- aqueous oxidation of the Si-Si bond of SiF3-SiH2PH2 (a cluster model of phosphorus-doped silicon) by HO2⁻, 3 extra explicit H2O, [etchant] = 1 M, multistep oxidation pathway: ωB97M-V/SMD//B3LYP-D4 (remark: this method missed its lab check) electronic energy of the entrance-channel complex relative to the separated-reactant asymptote -32.9 kJ/mol, electronic energy change on forming the intermediate adduct from the isolated reactants -124.0 kJ/mol, electronic energy of the second transition state relative to the separated reactants (2 Si-O bonds form, Si-Si breaks, O-O breaks and H transfer) -79.6 kJ/mol, product complex (PC) electronic energy relative to infinitely separated reactants -683.2 kJ/mol
- GeTe (germanium telluride) in R3m, No. 160, polar rhombohedral structure, in compression along [0001], other stresses relaxed: DFT-r2SCAN length of the most stretched Ge–Te bond at 0% compressive strain 2.817 angstrom, length of the most stretched Ge–Te bond at 0.8% compressive strain 2.820 angstrom, length of the most stretched Ge–Te bond at 2% compressive strain 2.823 angstrom, length of the most stretched Ge–Te bond at 4% compressive strain 2.830 angstrom, length of the most stretched Ge–Te bond at 6% compressive strain 2.839 angstrom
- intermediate 1 in the scission of the Si-N bond of SiCN (cluster model SiF3-N(CH3)2) by the HF2⁻ anion in an aqueous medium, 3 further explicit waters, etchant at 1 mol/L, associative path; at this point: adduct: B3LYP-D4/C-PCM Si–N distance to the leaving group 1.747 angstrom
- InF3(01-12) surface, ligand transfer F* + Ga(CH3)3 → CH3* + GaF(CH3)2, which hands CH3 to a top In atom (originally bonded to 6 F), simulation cell with a 1.17 nm² cross-section parallel to the surface: HSE06-D3(BJ)//r²SCAN+rVV10 (remark: r2SCAN+rVV10 missed its lab check on barriers; a higher saddle may lie on the way; the barrier may be largely the molecule's release from another site; the saddle may be that of another motion) energy of the transition state relative to the isolated reactants -0.55 eV, ETS − E_products(ads) 0.67 eV